Compound & Case & Functional & Remark & Result \\
\hline
free-standing (101)-oriented film of polar orthorhombic HfO2 (Pmn21, 6 cation layers thick) & indexed on a 3.4 × 5.1 × 3.8 Å cell, with 1 × (OH⁻ added on the positive face and H⁺ added on the negative face) per 26 Å² cell, faces named by its polarization as cut & r2SCAN on r2SCAN+rVV10 geometries & not checked against measurements; the film left that phase as it relaxed, and what it became depends on the search & excess energy per surface area (mean of both faces, relative to the crystal and free H2O at 0 K) 1.350 J/m²; energy relative to the bulk monoclinic (P21/c) phase and free H2O at 0 K 492.2 meV per cation \\
freestanding (011)-oriented ZrO2 thin film 8 cation layers thick, cut from the ferroelectric orthorhombic Pca2_1 phase & polar axis c, with 3 × (O replaced by 2 F) on each face per 38 Å² cell & r2SCAN on r2SCAN+rVV10 geometries & not checked against measurements; includes the effect of the field from its faces' net charge & excess energy per surface area (mean of both faces, relative to the crystal and free HF and H2O at 0 K) -0.821 J/m²; energy relative to the bulk monoclinic (P21/c) phase and free HF and H2O at 0 K -192.3 meV per cation \\
freestanding (111)-oriented Hf0.5Zr0.5O2 thin film 2 cation layers thick, cut from the ferroelectric orthorhombic Pca2_1 phase & polar axis c, Hf and Zr in alternate planes, with 4 H2O taken up on each face per 45 Å² cell & r2SCAN on r2SCAN+rVV10 geometries & not checked against measurements; includes the effect of the field from its faces' net charge & excess energy per surface area (mean of both faces, relative to the crystal and free H2O at 0 K) -0.303 J/m²; energy relative to the bulk monoclinic (P21/c) phase and free H2O at 0 K -160.1 meV per cation \\